We ran PBEsol on cesium fluorosilicate (Cs2SiF6) in Fm-3m and found that its calculated density is 3.922 g cm⁻³, its mean nearest-neighbour distance is 2.033 Å, its length of lattice vector a is 8.840 Å and its mean interatomic distance between cesium and its 12 nearest neighbouring atoms is 3.165 Å. In experiments on it, a = 8.89 Å (K2PtCl6 type (J1_1)).